Simulation summary

Y₂MgNi₂ (P4/mbm) by r2SCAN → net moment 0.00 μB/atom